{"compound": "SnLa2O5", "space_group": "Pnma, orthorhombic", "method": "r²SCAN", "incompressibility [GPa]": 124}
{"compound": "Ga2Mn", "space_group": "P4/mmm, tetragonal", "method": "r2SCAN+DMFT at 600 K with a fixed double counting", "relative change in ρ at one-tenth of the assumed scattering rate [%]": 22, "paramagnetic DMFT electronic thermal conductivity at 600 K [W/(m·K)]": 9.8}
{"compound": "Ba3Gd2O5(O2)", "space_group": "C2/m", "method": "r²SCAN", "calculated electronic band gap [eV]": 3.16}
{"compound": "Fe6BC", "space_group": "Pmc21, orthorhombic", "method": "r²SCAN", "density ρ [g/cm³]": 7.63, "E_hull (compound itself excluded from the hull) [meV atom⁻¹]": 97, "crystal binding energy relative to isolated atoms [eV atom⁻¹]": 5.22, "electronic DOS g(EF) [per eV per atom]": 0.54}
{"compound": "Cd3Te2S", "space_group": "Cc", "system": "temperature: 600, bands: hse06, carriers: electrons, doping: 19", "method": "strained cells' stresses (r2SCAN)", "longitudinal modulus used as AMSET input [GPa]": 66}
{"compound": "Ti8N5", "space_group": "P-4m2, tetragonal", "method": "r²SCAN", "r2SCAN square-wire resistivity ρ (w = 8 nm, T = 300 K, any SOC correction included) [μΩ·cm]": 69.6, "electron transport relaxation time τtr at 300 K (Drude model, r2SCAN, incl. any SOC correction) [fs]": 10.9, "electron-phonon resistivity at 77 K in the Ziman approximation [μΩ·cm]": 4.66, "plasma frequency (r2SCAN, with any SOC correction) [eV]": 2.81, "phonon-limited TCR at 300 K (r2SCAN, including any SOC correction) [% per K]": 0.446, "resistivity anisotropy ρ_max/ρ_min (r2SCAN, with any spin-orbit correction)": 1.23}
{"compound": "L21 MnCo2Ge", "method": "Meep, on r2SCAN", "extinction ratio of the wire grid at 365 nm [dB]": 37.7, "transmission of the wire grid at 365 nm [%]": 67}
{"compound": "Sc6SbSe4", "space_group": "Cmcm, orthorhombic", "system": "(001) facet", "method": "GGA-PBEsol", "surface energy per unit area [J/m²]": 0.86}
{"compound": "A15 trivanadium silicide", "system": "gap: HSE06, wavelength: 365, period: 100, width: 30, height: 150", "method": "PBEsol, with independent particles", "film refractive index at 365 nm": 2.58, "imaginary refractive index k of the film at 365 nm": 3.77}
{"compound": "Ti2PtN", "space_group": "Cmcm", "method": "G0W0@r2SCAN", "hot-electron lifetime at 2 eV (G0W0) [fs]": 5.4, "inelastic mean free path (IMFP) of 2 eV electrons from G₀W₀ [nm]": 1.3, "inelastic mean free path (IMFP) of 5 eV electrons from G₀W₀ [nm]": 0.3, "τh at 2 eV (G₀W₀) [fs]": 7.8, "hole λ_inel (2 eV, G₀W₀) [nm]": 1.97}
{"compound": "ilmenite-type zinc tin trioxide", "space_group": "R-3, rhombohedral", "method": "AMSET without the carriers' screening of phonons (r2SCAN's bands fitted to HSE06's, with spin-orbit coupling)", "Fröhlich scattering fraction for electrons in the impurity-free crystal at 900 K [%]": 99, "best-to-worst-axis S²σ ratio at 900 K from AMSET, at the electron concentration that maximizes the best-axis S²σ": 1.1, "AMSET-calculated best-axis power factor (PF) at 900 K, maximized over electron concentration [μW/(cm K²)]": 2.7, "electron conductivity σn at 900 K (10¹⁹ electrons/cm³, AMSET) [S/cm]": 31, "AMSET carrier mobility at an n-type doping level of 10¹⁹ cm⁻³ and T = 900 K [cm2/V·s]": 19}
{"compound": "Bi2Te2Se", "space_group": "R-3m", "method": "HSE06 with spin-orbit coupling", "signed inversion gap at the HSE06 level (positive if normal, negative if inverted) [eV]": -0.69, "HSE06+SOC band gap [eV]": 0.36, "HSE06 topological band gap [eV]": 0.36}